Simulation summary

Calculations on BaGe2 (P4332) with PBEsol yield a bulk modulus of 48 GPa.
With r2SCAN, we obtain for Hf3Ge2Nb2N4 (P-6m2) a bulk modulus of 221 GPa.
With r2SCAN+U, we obtain for α-V2O5 (Pmmn) a bulk modulus of 64 GPa. When V2O5 (Pmmn) is measured, the bulk modulus is 50 GPa.
Calculations on Pd3Cu19Ag2Au12 (C2/m) with r2SCAN yield a bulk modulus of 156 GPa.